Calculated properties

NbF5 adsorbed on Si-terminated NbSi2(10-12) precovered with 7.8 Cl per nm², 1.53 nm² cell | rev-vdW-DF2 (remark: this method missed its lab check on clean surfaces; the surface itself rearranges; the layer rearranges into a lower form than its reference; the layer has a lower arrangement that the search missed) | adsorption energy, with more negative values meaning stronger binding: -0.49 eV
Ga2O3 in the amorphous phase, O atom (bonded to 4 Ga; 3.76 Å from the defect) at interstitial H (charge +1; as a hydroxyl; nearest metals Ga at 2.4 Å, Ga at 2.4 Å, Ga at 2.6 Å, Ga at 2.7 Å and Ga at 3.4 Å) | r²SCAN (remark: such values missed their lab check; a learned potential made the glass; the sign means little, as η is near 1) | ¹⁷O QCC (C_Q): -2.58 MHz | EFG asymmetry parameter η: 0.98
Zr [P63/mmc], Ga dissolved | optB86b-vdW on r2SCAN geometries (remark: the same calculation in r2SCAN missed its lab check on differences between solutes) | equilibrium activation enthalpy of vacancy-assisted diffusion, with its most stable site as the zero of energy: 3.02 eV
amorphous SiO2 with a surface F coverage of 4.1 nm⁻², etch step (*O)SiF3 + *Si-F → *O-*Si + SiF4(g) (SiF4 leaving, with a neighbour's F; once the site has reacted with 2 HF), reacting Si initially has nearest neighbors F at 1.56, 1.57 and 1.57 Å and O at 1.60 Å and loses its bond to the one at 1.60 Å, 1.45 nm² cell | rev-vdW-DF2//r2SCAN+rVV10 (remark: r2SCAN+rVV10 missed its lab check on desorption; one patch of a glass that a learned potential made; one site of one small amorphous model; the surface is metastable, as it has a lower form) | reaction energy to separated products: 2.32 eV | desorption energy of the gas-phase product: 0.39 eV
reaction Ru(cod)(CO)3* → Ru(CO)3* + cod* on Ru(0001) precovered with 10.1 H per nm², 1.59 nm² cell, cod: 1,5-cyclooctadiene | harmonic transition-state theory on rev-vdW-DF2 (remark: this method missed its lab check on clean surfaces' barriers; a bond is so stretched that an adsorbate may be little more than its pieces; a ligand is bound by another atom than usual; the search may have missed a lower arrangement of the layer; only an estimate, as no saddle converged; may be too fast, as any rise to the separated fragments isn't counted) | log10(k1/s⁻¹), forward step, T = 200 °C: -12.9 | log10(k1/s⁻¹), forward step, T = 300 °C: -8.1 | log10(k1/s⁻¹), forward step, T = 400 °C: -4.7
NH-terminated TiN(111) (1 ML of NH on the sites of the next N layer), Ti atom (in C6H18N3Ti; bonded to 3 N, and to 3 N of the surface) of the adsorbed product of the step N-Ti(NEtMe)3* + NH3 → N-Ti(NH2)(NEtMe)2* + HNEtMe (earlier: Ti(NEtMe)4 binds at N-H and loses NEtMe as HNEtMe), θ = 1.08 nm⁻² | PBEsol ΔSCF on r2SCAN+rVV10 geometries (remark: its lab check passed, but had no case like this; an idealized termination; its calibration, in a metal, may not carry over; the product may have lower forms; less sure for a transition metal in a compound) | Ti 2p3/2 core-level binding energy relative to EF (calibrated against one experimental peak): 455.60 eV
thermal Co ALD on Co(0001) using Co(Me-amd)2 followed by O3, doses: 10 Pa for 2 s then 100 Pa for 10 s, with 5 s purges, Me-amd: N,N'-dimethylacetamidinate | a mean-field microkinetic model on rev-vdW-DF2 (worse than guessing on published processes) (remark: this model missed its lab check; the growth of metal is probably false, as such processes give oxides; may miss an oxide, with no Hubbard U; the model has no sink for the precursor's carbon, so any that stays limits growth; saturation is unsure, as dense layers rebuild the surface; no growth of Co, with solid Co3O4 favoured; that may be false, as this functional puts deposition too far uphill) | net GPC (Co, 100 °C): 0.00 atoms/nm² | net GPC (Co, 200 °C): 0.00 atoms/nm²
interstitial O atom in the vicinity of the a-HfO2/a-In2O3 interface, d = 1.4 Å from interface 1 into a-In2O3, first shell: 2 In / 1 O (charge +2), 4 In (charge -2) | HSE (remark: one site in one model; the defect moves or rebonds away from this site; its depth differs with its charge) | net magnetic moment (spin only) in charge state +2: 0.00 μ_B | minimum bond length at the O atom (O–O bond), charge state +2: 1.424 angstrom | atomic charge of O in the intrinsic atomic orbital basis, charge state +2: -0.42 e
In-Ga-O in the amorphous phase (In:Ga at. ratio 3:1), In atom (bonded to 6 O; to 5 O without the defect; 3.69 Å from the defect) at an O vacancy holding one H (charge +1; as H on metal; the missing O was bonded to 4 In; nearest metals In at 2.2 Å, In at 2.3 Å, In at 2.3 Å, In at 2.4 Å and In at 3.6 Å) | HSE06 on r2SCAN geometries (remark: such values missed their lab check, which had only other elements; a learned potential made the glass; the sign means little, as η is near 1) | ¹¹⁵In NMR quadrupolar coupling parameter C_Q: 186 MHz
clean Mo(110) surface, band of the skeletal bend at Ru bonded to six C and three Mo (one mode per cell) at the reacting site after the step Ru(dmbd)(CO)3 → Ru(dmbd)(CO)2* + CO* (dmbd = 2,3-dimethylbutadiene), A_cell = 1.1 nm² | GGA-PBEsol (remark: not checked against measurements; the product may have lower forms) | infrared intensity per cell for polarization perpendicular to the surface: 0.1 km/mol
Al(CH3)2Cl2/D0_23-ZrAl3(110) (Al-terminated) | rev-vdW-DF2 | shortest Cl–Al bond length between adsorbate and surface: 2.40 angstrom | r(Al–C) within the adsorbate: 1.95 angstrom | r(Al–Cl) within the adsorbate: 2.32 angstrom
wurtzite ZnO(10-10) fluorinated to 11.9 F/nm², Cl atom (bonded to 2 Zn of the surface) of reacted AlCl3 (split into AlCl2 (on F and O) and Cl (on Zn)), θ = 0.75 nm⁻² | r2SCAN ΔSCF on r2SCAN+rVV10 geometries (remark: its lab check passed, but had no case like this; the surface is metastable, as it has a lower form; other products may be lower) | Cl 2p3/2 BE (vs. E_vac of the adsorbate-free surface, one-point calibration to experiment): 205.59 eV
amorphous In-Ga-Zn oxide (In:Ga:Zn = 3:1:1), O atom (neighbours Ga at 1.85 Å (which has 4 O), Ga at 1.88 Å (5 O), Ga at 1.99 Å (5 O)), defect-free, quenched sample 7, 1 eV broadening, energy scale calibrated to ZnO's measured peak | r2SCAN with a full core hole (remark: not checked against measurements; a learned potential made the glass) | peak absorption cross section at the oxygen K edge (1st peak out of 2): 1.29 Mb | X-ray absorption cross-section σ at the 2nd of 2 O K-edge peaks: 0.63 Mb
oxalic acid cleavage of the W-O bond in WO2(OH)-OWO2OH, a cluster model of WO3, in aqueous solution, 3 additional explicit water molecules, 1 M etchant, pathway in which the metal first binds the incoming group | ωB97M-V/C-PCM//B3LYP-D4 (remark: this method missed its lab check; no saddle was found, so a constrained structure stands in for it; includes the metal's uptake of water; the metal may hold too few waters; forms with a further bridge, which can be much lower, were left out) | G(TS2) − ΣG(isolated reactants) for the W–O bond-forming step at 25 °C: -28.4 kJ/mol
hydroxylated monoclinic HfO2(-111) with terminal and bridging OH densities of 2.3 and 2.3 nm⁻² respectively, band of the antisymmetric Hf-O stretch of O bonded to three Hf and Ru (the higher in wavenumber of 2 such; one mode per cell) at the reacting site after the step O-H* + RuCp2 → O-Ru(C5H5)* + CpH, A_cell = 1.3 nm² | rev-vdW-DF2 (remark: the product may have lower forms) | d_avg of the bonds involved in the stretching mode: 2.138 angstrom
amorphous indium gallium zinc oxide with an atomic ratio of In:Ga:Zn = 1:4:1, Ga atom (bonded to 5 O; to 4 O without the defect; 2.66 Å from the defect) at interstitial H (charge -1; as a hydroxyl; nearest metals Ga at 2.5 Å, Ga at 2.7 Å, In at 2.7 Å, In at 2.7 Å and Zn at 2.8 Å) | r²SCAN (remark: not checked against measurements; a learned potential made the glass; metals trap two of the electrons, and in HSE06 such forms are almost never as stable as charge +1; includes a lasting rearrangement of the glass; without the cell's charged background, about 0.2 eV higher per unit of positive charge; with the core hole its sign may differ) | Ga 1s XPS binding energy shift (initial-state approximation) referenced to the mean of all Ga sites in the defect-free film: -0.14 eV | Ga 1s binding energy shift in the initial-state approximation, relative to the same atom without the defect: -0.31 eV